Computed values

DFT-PBEsol gives NaLiHfF6 [P312] a bulk elastic modulus of 50 GPa. GAM gives AuNiO2 [R-3m] a magnetization M of 0.24 Bohr magnetons per atom. PET-OMat-S (machine-learned potential) gives TaWMo4 [Cmmm] (-3% biaxial strain in the (010) plane, other dimensions held) (remark: without LO-TO splitting) a highest-frequency Γ mode without LO–TO splitting of 290 cm^-1. r2SCAN+rVV10 predicts that Sc3BiSeTe5 [Cm] (+2% biaxial strain in the (100) plane) has an a-axis lattice constant of 20.24 Å, a cell parameter along the b axis of 4.195 Å, a c lattice constant of 7.356 Å, a calculated density of 5.677 g/cm^3, a mean distance to the closest neighbouring atom of 2.886 Å and a shortest Se–neighbor distance in the first coordination shell of 2.864 Å. SevenNet-0 (machine-learned potential) predicts that Cu6Ag2Ge [Imm2] has a V/N of 13.8 Å³/atom. SevenNet-l3i5 (machine-learned potential) predicts that Ba3SrAu2O4Cl2 [Cm] has a bulk elastic modulus of 42 GPa. HISS gives In4Ga2P3Sb3 [Pmm2] a V/N of 27.5 Å³/atom. DFT-HSE06 gives Sr2LaFeO6 [Fm-3m] (remark: not the ground state) a formation energy of -2.34 eV per atom.